GaInSe2 [No. 156], sheet, thickness of 3 layers by r2SCAN+D4 (remark: doubtful) => electron affinity 4.81 eV
Zn4HgSe4Te [No. 44], (100) face, 4.2 Å thick film by AM05 => electron affinity 3.49 eV